HSE06@PBE run on Ga2AlInO6 (space group R3, no. 146) finished: calculated band gap = 4.00 eV
HSEsol run on BaAgO2, (001) film, approximately 9 Å thick, indexed in the ordered unit cell, with Rb on the outermost Ba sites finished: calculated band gap = 0.00 eV
HSE06@PBE run on Na12Zn2SeS7 (space group P3m1, no. 156) finished: calculated band gap = 3.06 eV
DFT-r2SCAN run on InTaS2Se2(001) surface (space group P21/c, no. 14), thickness t = 9.5 Å finished: calculated band gap = 0.26 eV
DFT-PBE run on Cs4PdNiSb4 (space group C2/m), (010) surface, 11.3 Å film (remark: doubtful: the cells may differ in a second way, such as a distortion that only some of them made, so their differences needn't come from the stated change) finished: calculated band gap = 0.00 eV
HSE06@PBE run on Tl3AsSe2S(010) surface (space group Cm, no. 8), thickness t = 9.6 Å finished: calculated band gap = 1.93 eV
DFT-PBE run on SnSiO4 (space group Cmmm), (010) surface, 6.5 Å film finished: calculated band gap = 1.58 eV
DFT-PBEsol run on Fe, (111) film, about 7 Å thick, with Co for the outermost Fe finished: calculated band gap = 0.00 eV